Calculated properties

1. orthorhombic Au<sub>4</sub>Rb<sub>4</sub>Se<sub>2</sub>TeS in Imm2: DFT-r2SCAN (remark: without LO-TO splitting) highest Γ-point phonon frequency 321 cm^-1
2. monoclinic Y<sub>2</sub>Se<sub>3</sub> in P2<sub>1</sub>/m: PET-OMAD-S (machine-learned potential) atomic volume 28 A^3/atom
3. Hg₂Cd₂SSeTe₂ in Cmm2: sX-LDA calculated band gap E<sub>g</sub> 0.3 eV
4. tetragonal HgMgBe<sub>2</sub>Se<sub>4</sub> in I-4: DFT-r2SCAN ΔE<sub>f</sub> -0.9 eV/atom
5. tetragonal SrBaNa<sub>2</sub>Sb<sub>2</sub> in P-4m2: SCAN+rVV10 ΔE<sub>f</sub> -0.9 eV/atom
6. rhombohedral PbSrTl<sub>2</sub>Br<sub>6</sub> in R3: DFT-PBEsol atomic volume 38 A^3/atom
7. orthorhombic Sn<sub>2</sub>Ni<sub>3</sub>Cu<sub>3</sub> in Fmmm, (100) in-plane biaxial strain of +3%: optB88-vdW mean density of states in a window of roughly ±0.2 eV centred on E<sub>F</sub> 0.547 states/eV per atom
8. WPt3In2 in P4/mmm: DFT-r2SCAN atomic volume 17 A^3/atom
9. orthorhombic SrBa<sub>2</sub>O<sub>3</sub> in Cmcm, P = 1.5 GPa: DFT-PBEsol static relative permittivity 20
10. triclinic Cu<sub>2</sub>TlKBr<sub>3</sub>Cl in P1: DFT-r2SCAN atomic volume 30 A^3/atom
11. cubic Pd<sub>4</sub>In<sub>3</sub>Ca in Im-3m: mBEEF atomic volume 18 A^3/atom
12. tetragonal AuHf in P4/mmm: N12 mean density of states in a window of roughly ±0.2 eV centred on E<sub>F</sub> 1.026 states/eV per atom, mean Fermi velocity ⟨v<sub>F</sub>⟩ 5.311 10⁵ m/s, direction-averaged Drude plasma frequency 6.930 eV, ab-plane unscreened plasma frequency 7.332 eV, ħω_p,c 6.045 eV, ρ<sub>0λ</sub> averaged over transport directions 6.394 10⁻¹⁶ Ω m²